Q: What does r2SCAN+rVV10 give for one Cl₂ molecule on freestanding O-doped porous monolayer h-BN (one N and the three adjacent atoms removed, O substituting for the 6 rim atoms) (remark: r2SCAN+rVV10 missed its lab check on the few such cases measured)?
A: The energy relative to the free gas (at the transition state for passing through) is 1.57 eV, the adsorption energy (in its physisorption well, negative if bound) is -0.299 eV, the energy relative to the free gas (in its well within the opening) is 1.15 eV, the barrier to pass through the sheet from its physisorption well is 1.87 eV and the barrier from its well within the opening to the highest point of its way through is 0.42 eV.